Hf2NbCo (P4/mmm)
functional: r2SCAN
colour CIELAB (L*): 80
colour CIELAB (a*): 1
colour CIELAB (b*): 6
colour CIELAB (C*): 6

MnAu4Bi (P4/mmm)
functional: r2SCAN
colour CIELAB (L*): 84
colour CIELAB (a*): -1
colour CIELAB (b*): 8
colour CIELAB (C*): 8

PdGaSn3 (C2/m)
functional: r2SCAN
colour CIELAB (L*): 89
colour CIELAB (a*): 0.00
colour CIELAB (b*): 1
colour CIELAB (C*): 1

Pd4Au3Ga2 (C2/m)
functional: r2SCAN
colour CIELAB (L*): 79
colour CIELAB (a*): 3
colour CIELAB (b*): 9
colour CIELAB (C*): 9

PtIrTe4 (P2/m)
functional: r2SCAN+rVV10
colour CIELAB (L*): 78
colour CIELAB (a*): 0.00
colour CIELAB (b*): -1
colour CIELAB (C*): 1

Ti2AlC (R-3m)
functional: r2SCAN
colour CIELAB (L*): 77
colour CIELAB (a*): 0.00
colour CIELAB (b*): 1
colour CIELAB (C*): 1

Hf2NiRhCu2Al2 (P-4m2)
functional: r2SCAN
colour CIELAB (L*): 69
colour CIELAB (a*): 5
colour CIELAB (b*): -3
colour CIELAB (C*): 6

Rh3SnB (P4/mbm)
functional: r2SCAN
colour CIELAB (L*): 81
colour CIELAB (a*): -2
colour CIELAB (b*): 8
colour CIELAB (C*): 9